We ran r²SCAN+rVV10 with HSE06 band edges on a Te vacancy in Rb2ScTbTe4 [P2/m, monoclinic] (site 2n at 0.28 0.5 0.31, in the growth that favours it most) (remark: further charges may be stable) and found that its ΔEf(q = +2) with the Fermi energy at the VBM is -1.03 eV and its ΔEf(q = +1) with the Fermi energy at the VBM is -0.02 eV.

When the (101) surface of chalcopyrite CuGaTe2 [I-42d] (ending in Cu over Te, from the bulk band edges) is calculated with hybrid DFT (HSE06), the CBM depth below vacuum is 3.72 eV.

When a (1 1 0)-oriented surface of AgBHg2S4 [Pmn2_1, orthorhombic] (BS-terminated, with S beneath, from the bulk band edges) is calculated with DFT (r2SCAN), the VBM depth below vacuum is 5.97 eV.

When GdIS [Pmmn, orthorhombic] is calculated with r²SCAN+rVV10, the single-layer electron affinity is 4.10 eV, the vertical distance between the top and bottom atoms of a layer is 6.77 Å, the interlayer spacing in the crystal is 9.20 Å and the min. interlayer contact length is 4.22 Å.

We ran hybrid DFT (HSE06) on a C dopant on an O site adjacent to H in an interstitial position in monoclinic O2Zr [P2_1/c, monoclinic] (remark: C_O–H_i(+5) may not be converged) and found that its total magnetisation (charge state +5) is 0 Bohr magnetons.

We ran DFT (r2SCAN) on a (10-10)-oriented surface of C14 Mn2Ti (Mn-terminated, with 2 Ti beneath) and found that its workfunction is 4.07 eV.

We ran r²SCAN+U on a (1 0 0)-oriented surface of CaCoF7Sr [Pnma, orthorhombic] (F-terminated, with CaF4 beneath) and found that its energy of filled surface states above the top of the valence band is 0.29 eV, its energy of the lowest unoccupied surface state below the CBM is 0.73 eV and its mean tensile surface stress (τ11 + τ22)/2 is 0.0 N/m.

We ran DFT (r2SCAN) on a chemically disordered alloy of Hf0.875Mo0.125O2 [P2_1/c, monoclinic] and found that its heat of formation is -3.56 eV per atom.

We ran r²SCAN+rVV10 with HSE06 band edges on a S dopant on a Cl site in AuClO3Se [P-1, triclinic] (site 2i at 0.27 0.2 0.43) and found that its PL band width W(300 K) for hole capture by the -1 state is 0.37 eV.

When a (1 0 0)-oriented surface of Ge4Y5 [Cmce, orthorhombic] (Ge-terminated, with 2 Y beneath) is calculated with DFT (r2SCAN), the mean tensile surface stress (τ11 + τ22)/2 is 1.0 N/m.

We ran r²SCAN+rVV10 on BiIn3Te2 [I4/mmm, tetragonal] and found that its first-neighbor distance r(In–Te) is 3.02 Å and its first-neighbor distance r(Bi–In) is 3.07 Å.

We ran RPA+ on HSE06's orbitals on Sn_{i} migration in zinc blende BN (q=+2) (remark: this method missed its lab check) and found that its E_mig for diffusion in three dimensions is 7.07 eV.

When interstitial Bi in Bi2CaO4 [C2/c, monoclinic] is calculated with r²SCAN with HSE06 band edges, the number of unpaired electrons in the +3 charge state is 0.00, the number of unpaired electrons in the +2 charge state is 1, the number of unpaired electrons in the +1 charge state is 0.00, the number of unpaired electrons in the -1 charge state is 0.00 and the number of unpaired electrons in the -3 charge state is 0.00.

When a N dopant on an O site in K2O3Te [P-3, trigonal] (in the growth that favours it most) is calculated with r²SCAN with HSE06 band edges, the ΔEf(q = 0) with the Fermi energy at the VBM is 3.88 eV and the ΔEf(q = -1) with the Fermi energy at the VBM is 6.45 eV.

When Zr_{i} migration in wurtzite GaN (q=+2) is calculated with hybrid DFT (HSE06) (remark: this method missed its lab check), the migration energy barrier Em within the (0 0 1) plane is 1.72 eV.

In the lab, O3PbZr (Pbam) shows a density of 8.3 g/cm³. When O3PbZr [Amm2, orthorhombic] is calculated with DFT (r2SCAN), the energy above hull (E_hull) is 41 meV per atom, the atomization energy per atom is 6.11 eV per atom, the crystal density is 7.84 g/cm³ and the formation energy per atom including spin-orbit coupling is -2.641 eV per atom.

When a (0 0 1)-oriented surface of Co2HoSi2 [I4/mmm, tetragonal] (terminated by half a plane of Ho, with Si beneath) is calculated with DFT (r2SCAN), the surface energy γ is 2.00 J m⁻².

We ran DFT (r2SCAN) on a Mg dopant on an Al site adjacent to a Zr dopant on an Al site in w-AlN and found that its pair binding energy for Mg_{Al}^{0} + Zr_{Al}^{+} -> (Mg_{Al}–Zr_{Al})^{+} (energy cost of separating the pair) is 0.19 eV, its pair binding energy for Mg_{Al}^{-} + Zr_{Al}^{+} -> (Mg_{Al}–Zr_{Al})^{0} (energy cost of separating the pair) is 0.62 eV and its pair binding energy for Mg_{Al}^{-} + Zr_{Al}^{0} -> (Mg_{Al}–Zr_{Al})^{-} (energy cost of separating the pair) is 0.16 eV.

When a Mn dopant on a Ge site in BeCdGe2P4 [I-4, tetragonal] (site 2d at 0 0.5 0.75) is calculated with r²SCAN with HSE06 band edges, the PL band width W(300 K) for hole capture by the -1 state is 0.20 eV.

We ran r²SCAN with HSE06 band edges on interstitial O in AgLa3O6 [P2/m, monoclinic] and found that its number of unpaired electrons in the +2 charge state is 0.00, its number of unpaired electrons in the +1 charge state is 1, its number of unpaired electrons in the 0 charge state is 0.00, its number of unpaired electrons in the -1 charge state is 1 and its number of unpaired electrons in the -2 charge state is 0.00.

We ran hybrid DFT (HSE06) on a (0 1 1)-oriented surface of Ba2FeO4 [P2_1/c, monoclinic] (O-terminated, with BaO2 beneath, from the bulk band edges) and found that its CBM depth below vacuum is 2.65 eV.

We ran DFT (r2SCAN) on the (110) surface of chalcopyrite GaAlAs2 [I-42d] (ending in GaAlAs2 over GaAlAs2) and found that its energy of the lowest unoccupied surface state below the CBM is 0.52 eV and its mean tensile surface stress (τ11 + τ22)/2 is 0.6 N/m.

We ran DFT (r2SCAN) on a (1 1 0)-oriented surface of pinchite (Cl2Hg5O4) (Cl-terminated, with half a plane of Hg, 2 O, Hg and Hg3O2 beneath, from the bulk band edges) and found that its VBM depth below vacuum is 7.34 eV.

When a neutral Sr vacancy in O8Sr6Zr [Fm-3m, cubic] (Sr-rich) is calculated with DFT (r2SCAN), the defect formation energy is 8.58 eV.